DFT results

Formula  Space group  Functional  Result  measured
CsPb2ClF4  P4mm  HSE06  calculated lowest direct bandgap 5.27 eV  -
(H3O)GeCl3  R3  HSE06  calculated lowest direct bandgap 4.47 eV  -
KBiTi2O6  R3  HSE06  calculated lowest direct bandgap 4.14 eV; calculated electronic band gap E_g with SOC included 3.87 eV  K0.5Bi0.5TiO3 (alloy, P4mm): optical gap = 3.01 eV (ceramic, direct-gap Tauc plot, UV-visible Tauc plot), optical gap = 3.01 eV (ceramic, direct, UV-visible)
Ba5O4(O2)  I4mm  HSE06  calculated lowest direct bandgap 3.52 eV  -
W2TcAsSe5  Cm  HSE06  calculated lowest direct bandgap 1.59 eV  -
TlPbCl3  R3c  HSE06  calculated lowest direct bandgap 4.55 eV  -
LiAgY2S4  R-3m  HSE06  calculated lowest direct bandgap 3.38 eV  -
Cs2CrVBr6  I4/mmm  r²SCAN+U+rVV10  calculated lowest direct bandgap 1.03 eV  -
K3Cu3As2  R-3m  HSE06  calculated lowest direct bandgap 2.06 eV  -
Hg4B4O8·H2O  C2  HSE06  calculated lowest direct bandgap 4.33 eV  -
BaGa3SCl3  Pm-3m  HSE06  calculated lowest direct bandgap 1.15 eV  -
Cs2Ti3O7  C2/c  r²SCAN+rVV10  calculated lowest direct bandgap 4.26 eV  -